crystal & symmetry & system & method & remark & result \\
\hline
amorphous InGaZnO4 (cooled at 3 K/ps) & - & Zn atom (bonded to 3 O; to 4 O without the defect; 1.73 Å from the defect) at an O vacancy (charge 0; the missing O was bonded to 1 In, 1 Ga and 2 Zn; nearest metals Ga at 1.7 Å, Zn at 1.7 Å, In at 2.6 Å, Zn at 2.8 Å and Ga at 3.7 Å) & HSE06 on r²SCAN geometries & such values missed their lab check; a learned potential made the glass & ⁶⁷Zn NQCC (C_Q) 17.9 MHz \\
bare (110) face of RuAl & - & surface Ru atom (bonded to 6 Al and 4 Ru, and to C of the adsorbate; 0.1 Å above the adsorbate-free surface's top heavy atom; one of 2 alike) beside reacted ZnMe2 (split into CH3Zn (on Ru) and CH3 (on Al and Ru)), at a coverage of 1.00/nm² & RPBE ΔSCF on r²SCAN+rVV10 geometries & its lab check passed, but had no case like this; other products may be lower & XPS chemical shift of Ru 3d5/2 from the substrate component 0.09 eV \\
Zn(SiH3)2 → Zn(SiH3) + SiH3 (gas phase) & - & - & PBE0-D3(BJ)//ωB97X-D3(BJ) & not checked against measurements & BDE at 0 K 2.75 eV \\
amorphous organosilicate dielectric (SiCOH) containing one -CH3 group per silicon atom (simulated as Si22C22O33H66) & - & reaction Si-CH3 + HF → Si-F + CH4 of one molecule with one Si-CH3 bond, initial state with the molecule next to the bond, one site chosen for a low-lying TS, bond length 1.86 Å, attacked Si neighbors: 2 O + 2 C, leaving C neighbors: 3 H + 1 Si, angles to the bond: 110°, 111°, 112° & r²SCAN+rVV10 & the glass is a bond-switching model & leaving-group distance d(Si–C_lg) at the attacked Si 1.85 angstrom; d(Si–F) between the attacked atom and the F from the molecule 3.47 angstrom; distance between the F of the molecule and the transferred H 0.97 angstrom; internuclear distance r from the migrating H to the leaving-group C 3.59 angstrom \\
amorphous SiO2 with 4.1 Si-CH3 per nm² & - & surface O atom (bonded to 2 Si, and to Hf of the adsorbate; 2.4 Å below the adsorbate-free surface's top heavy atom) beside intact adsorbed Hf(OMe)4, coverage 0.69 per nm² & r²SCAN ΔSCF on r²SCAN+rVV10 geometries & its lab check passed, but had no case like this; one small patch, and a learned potential made the glass & O 1s core ionization energy (relative to the vacuum level of the surface with no adsorbate, calibrated using one experimental peak) 537.23 eV; XPS chemical shift of O 1s from the substrate component -0.11 eV; initial-state term of ΔE_B(O 1s) relative to the substrate line 0.28 eV; final-state contribution to the O 1s core-level shift relative to the substrate peak -0.39 eV \\
silicon-I & - & Ge substitutional neighboring a lattice vacancy, charge +1, spin 1/2, about Cs symmetry, nucleus: Si with 3 Si at 2.34 Å, with the most spin & PBEsol on HSE06 geometries & sensitive to the k-mesh & N↑ − N↓ in the atom's Voronoi cell 0.391 electrons \\
bare Co(0001) slab & - & tricarbonyl(trimethylenemethane)ruthenium adsorbed on a full inhibitor layer of aniline (bound by aniline → C6H6N* + ½ H2; 2.0 per nm²), lateral cell area: 1.47 nm² & r²SCAN+rVV10 & it binds more strongly between the inhibitors; the inhibitors move aside, over an unknown barrier & d_min(H_molecule–H_inhibitor) 2.06 angstrom; z(Ru, precursor) − z(top heavy atom, undisturbed layer) 3.4 angstrom; net charge of the adsorbed molecule by Bader charge analysis -0.03 e \\
asymmetric 27.8° grain boundary (2 -8 7)/(-10 4 1) (Σ13) in bcc W & - & - & RPBE & not checked against measurements & GB energy 2.53 J/m^2 \\
reaction Si2* → 2 Si* on Ni/Si-terminated NiSi(111) & - & - & rev-vdW-DF2 & not checked against measurements; an adsorbate's atoms are at most weakly bonded to each other & energy of reaction with all species adsorbed separately -0.51 eV \\
AuI⁺ + I + 2e⁻ channel in electron ionization of gaseous AuI2 & - & - & CCSD(T)//ωB97X-D3(BJ) & not checked against measurements & thermochemical threshold E_th(0 K) 10.81 eV \\
Rh(111) (clean surface) & - & O atom (bonded to 3 Rh of the surface) of reacted H2O2 (split into O (on Rh) and H2O (on Rh)), at a coverage of 1.01/nm² & r²SCAN+rVV10 & other products may be lower & minimum adsorbate–substrate bond length d(O–Rh) 1.97 angstrom; largest O(adsorbate)–Rh(surface) bond distance 1.98 angstrom; z − z(top heavy atom of the adsorbate-free surface) 1.3 angstrom \\
gas-phase ion-pair formation e⁻ + AlMe3(OMe2) → AlMe3⁻ + Me2O⁺ + e⁻ & - & - & CCSD(T)//ωB97X-D3(BJ) & not checked against measurements & thermochemical threshold E_th(0 K) 10.83 eV \\
an isolated pair of neutral Zn atoms & - & lowest electronic state found, relative to the separate atoms & scalar-relativistic Hartree-Fock & not checked against measurements & V(r = 1.2 Å) 40.27 eV; V(r = 1.3 Å) 26.30 eV; V(r = 1.4 Å) 17.68 eV; V(r = 1.5 Å) 12.21 eV; V(r = 1.6 Å) 8.670 eV; V(r = 1.8 Å) 4.710 eV \\
HF on GaN(10-10) with every surface Ga bonded to one F and every surface N bonded to one H & - & coverage 1.01 × 10¹⁴ cm⁻², molecular state & ωB97M-V//r²SCAN+rVV10 & not checked against measurements & energy of adsorption, negative when adsorption is favorable -0.56 eV \\
amorphous HfO2 sandwiched between Ti3AlC(001) electrodes & - & Al atom (bonded to 8 Ti at 2.75 to 3.11 Å and 2 Hf at 3.01 to 3.22 Å; in the electrode's outer plane) in a stack & LAK ΔSCF on r²SCAN geometries & atoms' shifts narrowly missed their lab check; one small model of the interface; the stack's own moments are left out; the frozen core made Al's shifts 12% off in test molecules & shift in Al 2p binding energy from its average over the electrode's interior aluminum atoms -0.28 eV \\
oxidative addition reaction RuCl2(CO)2 + H2 → RuH2Cl2(CO)2 in the gas phase & - & - & ωB97M-V on a saddle from the learned potential OrbMol-v2 & not checked against measurements; DFT didn't confirm this saddle & ΔE_el(separated reactants → TS) for step 2 of 2 on the singlet potential energy surface -18.3 kJ/mol \\
gaseous CrS & - & name: chromium monosulfide & binary-encounter-Bethe (BEB) theory on Hartree-Fock orbitals with an ωB97M-V threshold & not checked against measurements; its ionization threshold is unsure; Hartree-Fock's electronic state may differ from DFT's; spin-contaminated & maximum total electron-impact ionization cross section 7.74 Å²; energy of the electron-impact ionisation cross-section maximum 62 eV \\
the reaction Ru(cod)(CO)3* → Ru(cyclo[CCH2CH2CHCHCH2CH2CH])(CO)3* + H* on Ru(0001) & - & cod: 1,5-cyclooctadiene & r²SCAN+rVV10//rev-vdW-DF2 & this method puts whole depositions too far uphill; a ligand is bound by another atom than usual & energy of reaction with all species adsorbed separately -0.44 eV \\
Hf0.5Zr0.5O2 with tungsten on 12.5% of its cation sites and charge-compensating vacancies on 6.25% of its cation sites, in the polar orthorhombic Pca2_1 phase & - & fully relaxed, single Zr14Hf12W4O64 SQS & DFT (r2SCAN) & not checked against measurements; the polar phase is strongly distorted & ⟨ε_∞⟩ 4.87 \\
NH3* + Cl* → NH2* + HCl* on Al-terminated Al3Ti(110) & - & - & rev-vdW-DF2 & - & r(N···H) of the scissile bond in the transition structure 1.73 angstrom; transition-state H–Cl distance for the bond being formed 1.38 angstrom; magnitude of the imaginary frequency at the transition state in the rigid-slab approximation 278 cm^-1; total net Bader charge of the adsorbed species in the TS geometry -0.87 e; ZPE(TS) − ZPE(reactant state) -0.15 eV \\
amorphous indium gallium oxide with an atomic In:Ga ratio of 1:1 & - & O atom (bonded to 2 In and 1 Ga at 1.77 to 2.17 Å), undefected host, quenched structure no. 4 & HSE06 on r²SCAN geometries & such values missed their lab check; a learned potential made the glass & ¹⁷O QCC (C_Q) 4.93 MHz \\
Sn-decorated Σ5 (210)[001] symmetric tilt GB in face-centred cubic Ir & - & solute in place of Ir, solute density per area 6.05 nm⁻² & DFT (r2SCAN) & - & shortest Sn–Ir interatomic distance 2.82 angstrom; Sn solute Bader net charge 1.00 e; extra boundary-normal displacement of the grains compared with the clean boundary (positive = expansion) 0.35 angstrom \\
Me3Ga adsorbed on adsorbate-free Ta(110) & - & coverage 0.81 × 10¹⁴ cm⁻², molecular state & r²SCAN+rVV10 & at best metastable, as a reacted form is lower in r2SCAN+rVV10 & shortest Ga-Ta bond length between adsorbate and surface 2.75 angstrom; shortest C-Ta bond length between adsorbate and surface 2.35 angstrom; shortest H-Ta bond length between adsorbate and surface 2.11 angstrom; largest change in Ga-C bond length on adsorption 0.203 angstrom; largest change in C-H bond length on adsorption 0.049 angstrom \\
bulk GaAs (F-43m) in which 3.12% of the arsenic sites are occupied by sulfur (impurity density 6.9×10²⁰ cm⁻³) & - & regularly spaced neutral dopants, constrained to the pristine r2SCAN cell, no SO coupling & LAK on r²SCAN geometries & the same calculation in HSE06 missed its lab check & band-filling shift of the absorption edge for as many electrons in the rigid bands of the dopant-free host 0.644 eV; optical mass for the same number of electrons added to the frozen bands of the undoped host 0.212 m₀; unscreened plasma frequency ħω_p (rigid-band model of the undoped host, same electron density) 2.11 eV \\
TiAl & P4/mmm & P trapped at a vacancy of Ti, P next to 7 Ti and 5 Al, one Al atom moved from its own site to a site of Ti & RPBE on rescaled r²SCAN geometries & not checked against measurements; run without spin, though r2SCAN would give the crystal moments & binding energy E_b between the vacancy and the P interstitial (zero-point vibrations omitted, positive if binding is favourable) 2.95 eV; trapping energy of interstitial phosphorus at the vacancy (positive if trapping is favourable, including r2SCAN zero-point energy) 2.99 eV \\
Sc–O bond cleavage in Sc(OH)2(H2O)-OSc(OH)2(H2O) (a cluster model of Sc2O3) by HCl in aqueous solution & - & explicit solvation by 3 extra waters, 1 molar etchant in preassociated form, bond from metal to entering group formed first & LC-ωPBE-D3(BJ)/SMD//B3LYP-D4 & this method missed its lab check; the metal has fewer neighbors than in many solids, so may react far more easily than its film; the metal may hold too few waters; ωB97M-V's barriers on metals are below measured ones; forms with a further bridge, which can be much lower, were left out & Gibbs free energy barrier at 25 °C (largest rise from the reactants or any preceding minimum) 62.8 kJ/mol; log10 of the pseudo-first-order Eyring rate constant per bond in s⁻¹ at 25 °C and 1 mol/L preassociated etchant 1.8 \\
Hf0.25Zr0.75O2 in space group Pca2₁ (No. 29) & - & stress-free, single Zr24Hf8O64 special quasirandom structure, collective polarization reversal through the Pbcm intermediate with oxygen crossing the cation planes & r²SCAN+rVV10 & this method missed its lab check; real films switch at far lower fields & ideal coercive field from the steepest point of the switching energy profile, forward 14.6 MV/cm; homogeneous-switching coercive field from the path's steepest slope, backward 14.6 MV/cm \\
aqueous-phase reaction between HF and Si(OH)3(NHSi(OH)3) producing Si(OH)3(NH2) and SiF(OH)3 & - & undissociated species, c = 1 mol/L, pure H2O as implicit solvent only & PBE0-D3(BJ)/SMD//B3LYP-D4 & checked against only a few measurements; the continuum hydrates HF too weakly & ΔG at 25 °C -70.1 kJ/mol \\
gas-phase dissociative electron attachment e⁻ + AsEt → As⁻ + C2H5 & - & - & B2GP-PLYP-D3(BJ)//ωB97X-D3(BJ) & not checked against measurements & thermochemical threshold E_th(0 K) 1.49 eV \\
the aqueous cleavage of the Ge-H bond of Ge(GeH3)2(SiH3)-H (a cluster model of SiGe) by F⁻ & - & 3 further explicit waters, etchant at 1 mol/L, direct path with no adduct & LC-ωPBE-D3(BJ)/SMD//B3LYP-D4 & this method missed its lab check; the change with temperature is unreliable; ωB97M-V's barriers for Ge and SiGe are far above those from measured etch rates & common logarithm of the transition-state theory (TST) rate per bond per second in 1 molar etchant at 80 °C -15.6 \\
gas-phase EI fragmentation pathway Zr(O)H + e⁻ → ZrH + O⁺ + 2e⁻ & - & - & CCSD(T)//ωB97X-D3(BJ) & not checked against measurements; some of this molecule's thresholds have a large triples correction; a ground state's spin is unsure & thermochemical threshold E_th(0 K) 21.67 eV \\
amorphous form of HfOF2 & - & reaction Hf(CH3)* + 3 F* → Hf vacancy + HfF3(CH3)(g) at a top Hf atom (originally bonded to 6 F), lateral cell area of 1.39 nm² & r²SCAN+rVV10 & not checked against measurements; one site of one small amorphous model & etch product desorption energy 2.83 eV \\